Simulation summary

Rh3Y (space group P63/mmc) / HSE06 / calculated bandgap: 0.0 eV; vs observed: band gap 0 eV (CeNi3 type, a metal, no gap)
ZnTlKCl4 (space group P21/m) / HSE06 / calculated smallest direct band-gap energy Eg,dir: 5.52 eV / calculated band gap including spin-orbit coupling: 5.12 eV / calculated minimum direct band gap with spin-orbit coupling: 5.23 eV
Zr4IrPd3 (space group Pm) / r2SCAN / λ at the reflectance dip: 440 nm / R at the reflectance dip: 45 %
Pd9V2Y (space group P4/mmm) / r2SCAN / V/N: 15 Å^3/atom